DFT results

| formula | space group | system | theory | γ_surf [J/m^2] |
|---|---|---|---|---|
| tetragonal Nb5V2 | No. 139 | (105) surface plane | PBEsol | 2.31 |
| monoclinic Sb2N5F11 | No. 15 | (010) surface plane | r2SCAN+rVV10 | 0.17 |
| monoclinic In2GeSe4 | No. 12 | (100) surface plane | r2SCAN+rVV10 | 0.26 |
| triclinic Fe7Ga(PO4)8 | No. 1 | (100) surface plane | r2SCAN+U | 0.60 |
| Nb2As4O15 | P21 | (100) surface | r2SCAN | 0.66 |
| Mn3Al2Ge | Cmmm | (010) surface | r2SCAN | 1.23 |
| orthorhombic Ti13Pb3 | No. 25 | (001) surface plane | r2SCAN | 1.24 |
| tetragonal Cr5B3 | No. 140 | (101) surface plane, non-spin-polarized | r2SCAN | 3.80 |
| hexagonal Pr2Ir3Al | No. 194 | (10-11) surface plane | r2SCAN | 1.52 |
| half-Heusler MgCuSb | F-43m | (110) surface | r2SCAN+rVV10 | 0.99 |
| tetragonal Hf4AlP | No. 97 | (112) surface plane | r2SCAN+rVV10 | 2.43 |
| Hf3SiO | Cmcm | (131) surface | r2SCAN+rVV10 | 2.18 |
| orthorhombic BaPdBi | No. 62 | (211) surface plane | PBEsol | 0.56 |
| Fe5SiB2 | I4/mcm | (213) surface | r2SCAN | 2.39 |
| beta-Ca3Al2N4 | - | (101) surface plane | r2SCAN | 1.17 |
| tetragonal Cu5Sn7 | No. 107 | (101) surface plane | r2SCAN | 0.46 |
| LaGaTe2 | Pmc21 | (010) surface | r2SCAN+rVV10 | 0.33 |
| A15 Mo3Si | Pm-3n | (310) surface | PBEsol | 3.07 |
| rhombohedral Fe4Co3 | No. 166 | (10-11) surface plane | r2SCAN | 2.76 |
| TiNb7 | I4/mmm | (100) surface | LDA | 2.33 |
| orthorhombic HfGeTe4 | No. 36 | (041) surface plane | r2SCAN+D4 | 0.23 |
| orthorhombic Ca2ZnO3 | No. 36 | (310) surface plane | r2SCAN | 0.80 |
| triclinic Ca16TiSi7O32 | No. 1 | (111) surface plane | r2SCAN | 0.94 |
| rhombohedral Hg2In2Te | No. 166 | (01-12) surface plane | r2SCAN+rVV10 | 0.49 |